First-principles data

crystal & system & functional & remark & IR band intensity per simulation cell (electric field along the surface normal) [km/mol] \\
\hline
Q³ α-cristobalite SiO2(101) surface (4.9 SiOH nm⁻²) & band of the Zn-C stretch of CH2 bonded to C and Zn (mixed with the bend of OH bonded to Hf and Si; one mode per cell) at the reacting site after the step Hf-O-H* + ZnEt2 → Hf-O-ZnEt* + C2H6 (earlier: HfCl4 binds at O-H and loses Cl as HCl, then H2O replaces the grafted group's Cl with OH, releasing HCl (three times)), 1.6 nm² cell & GGA-PBEsol & not checked against measurements; another conformer than in r2SCAN+rVV10; the product may have lower forms; less sure, as it couples to atoms that were held & 0.9 \\